{"formula": "Ba2In4Ga3Ge", "sg": "No. 115", "xc": "r2SCAN meta-GGA", "resistivity–mean free path product along the worst axis [×10⁻¹⁶ Ω m²]": 86.5}
{"formula": "Hf3Ni7As4", "sg": "C2/m", "xc": "r2SCAN meta-GGA", "resistivity–mean free path product along the worst axis [×10⁻¹⁶ Ω m²]": 34.5}